Compound, Case, Method, Remark, "Zn 2p3/2 binding energy (referenced to the vacuum level of the adsorbate-free surface, calibrated to one measured line) [eV]"
"ZnO(10-10) (wurtzite), fluorinated, 11.9 F per square nanometre", "surface Zn atom (bonded to F and 2 O, and to Cl of the adsorbate; 1.0 Å below the adsorbate-free surface's top heavy atom) beside reacted BCl3 (split into BCl2 (on O) and Cl (on Zn)), at a coverage of 0.75/nm²", HSE06 ΔSCF on r²SCAN+rVV10 geometries, "its lab check passed, but had no case like this; the surface is metastable, as it has a lower form; its calibration, in a metal, may not carry over; other products may be lower", 1029.01